Within r2SCAN, Mg incorporated on the Hf sublattice paired with C incorporated on the O sublattice (Mg_Hf–C_O) in m-HfO₂ (charge -2, on the O site with 3 Hf at 2.04 to 2.14 Å) is found to have a q_Bader(O) for one atom 2.1 Å from the defect center of -1.40 e, a q_Bader(Hf) for one atom 2.2 Å from the defect center of 2.52 e, a q_Bader(O) for one atom 2.2 Å from the defect center of -1.34 e, a q_Bader(Hf) for one atom 2.3 Å from the defect center of 2.46 e, a q_Bader(O) for one atom 2.5 Å from the defect center of -1.35 e and a q_Bader(O) for one atom 2.7 Å from the defect center of -1.35 e.